First-principles data

crystal, space group, system, theory, remark, formation energy [eV]
GeSi₂Sn₃, "I4̄m2, no. 119", "neutral germanium monovacancy, 30-site supercell, all Δμ = 0 relative to the elemental phases", PBEsol, -, 1.7
CaNiSb₂, "P4/nmm, no. 129", "neutral antimony monovacancy (4-fold site), 32-site supercell, all Δμ = 0 relative to the elemental phases", HSE06, doubtful: it includes the strain energy of another functional's geometry, 2.8
Al₆BaRh, "P4/mmm, no. 123", "neutral rhodium monovacancy, 32-site supercell, all Δμ = 0 relative to the elemental phases", r2SCAN, -, 3.4
Ti6Sn2O, Fm-3m, "neutral Ti interstitial, 36-atom cell, from the pure elements", r2SCAN, -, 4.0
MgZnSiO4, C2/m, "neutral Mg vacancy (site 1 of 2), 28-atom cell, from the pure elements", PBEsol, -, 8.2
FeMoV₆, "Pm3̄, no. 200", "neutral vanadium-on-molybdenum antisite defect, 32-site supercell, all Δμ = 0 relative to the elemental phases", r2SCAN, -, -0.2
Cl₃GeK, "P1̄, no. 2", "neutral germanium self-interstitial, 30-site supercell, all Δμ = 0 relative to the elemental phases", BEEF-vdW, doubtful: it includes the strain energy of another functional's geometry, 2.0
AgRh₅Se₈, "I4̄m2, no. 119", "neutral rhodium monovacancy (6-fold site), 28-site supercell, all Δμ = 0 relative to the elemental phases", rev-vdW-DF2, doubtful: it includes the strain energy of another functional's geometry, 1.5